Simulation summary

the rubidium lithium iridium bromide Rb₂LiIrBr₆ (P3̄m1) (+2.4% biaxial strain in (112̄0), no Poisson relaxation) was studied in r²SCAN, where its average nearest-neighbor distance equals 2.751 angstrom, its minimum first-shell coordination distance d_min of Br equals 2.514 angstrom and its longest Br bond length in the first coordination shell equals 2.744 angstrom.